- rutile TiO2 with 2 Y for Ti and 1 O vacancy in 24 formula units, lowest arrangement found, stress-free, space group P1, the ideal rutile cell's axes a ≤ b: LDA (remark: not checked against measurements; the rutile cell can't hold a distortion that may lower it; undoped rutile TiO2 comes out much too soft; includes local shifts around the defects) mean polar displacement of Ti along a 0.017 Å, mean polar displacement of Ti along b 0.027 Å, mean polar displacement of Ti along c 0.000 Å